Calculated properties

r²SCAN run on TiRh6Ga (P4/mmm) finished: formation energy per atom = -0.5 eV/atom
PET-OMat-S (machine-learned potential) run on Y3InN2 (P6_3/mmc) finished: formation energy per atom = -1.3 eV/atom
r²SCAN run on CuCrSnSe4 (Imma) finished: formation energy per atom = -0.6 eV/atom
PBEsol run on Ba4SbTe2Cl (I4/mmm) finished: formation energy per atom = -1.7 eV/atom